DFT results

NbRh2Pd (P4/mmm), gold dopant on a palladium site, 1 in 8 by revTPSS -> D(E) averaged from about 0.4 eV below to about 0.4 eV above EF 0.628 states/eV per atom
(100) W4Cr5 surface (I4/mmm), 8.9 Å film by r2SCAN -> avg. NN distance rNN 2.455 angstrom, slab thickness d between the centres of the outermost atoms 7.517 angstrom, minimum nearest-neighbour distance 2.147 angstrom
LiIr2AgO6 (R3), neutral antisite silver on the lithium sublattice, 40-atom cell by PBEsol -> D(E) averaged from about 0.4 eV below to about 0.4 eV above EF 0.671 states/eV per atom
LaNiGe (P4/nmm) by MS-B86bl -> D(E) averaged from about 0.4 eV below to about 0.4 eV above EF 0.781 states/eV per atom
Au4GeSb3 (Pm-3m), nickel dopant on a gold site (next to 6 Sb), 1 in 16 by vdW-DF3-opt2 -> D(E) averaged from about 0.4 eV below to about 0.4 eV above EF 0.429 states/eV per atom
FeRh4 (I4/mmm), (001) surface, 9.2 Å film by r2SCAN (remark: not the ground state; doubtful) -> work function Φ 5.15 eV
BaSr2ZnF8 (P2/m) by r2SCAN -> cell length a 4.239 angstrom, unit-cell parameter b 7.946 angstrom, lattice parameter c 5.619 angstrom
CoPt2Ni2 (I4mm) by r2SCAN -> D(E) averaged from about 0.4 eV below to about 0.4 eV above EF 1.029 states/eV per atom, spin polarisation near the Fermi level -65.72 %, maximum site-projected spin moment 2.148 μ_B
Sr5Al6 (P-6m2) by r2SCAN -> cell length a 5.856 angstrom, lattice parameter c 10.75 angstrom
(10-10) Ti2Si surface (P63/mmc), 11.4 Å film by r2SCAN -> work function Φ 4.11 eV
B4PAsSb2 (Pmm2), neutral P-on-Sb antisite (site 1 of 2), 64-atom cell by r2SCAN+rVV10 -> theoretical largest gap near EF 0.420 eV, theoretical electronic gap between occupied and empty levels 0.420 eV
LaIrSbO (P4/nmm) by TM -> D(E) averaged from about 0.2 eV below to about 0.2 eV above EF 0.336 states/eV per atom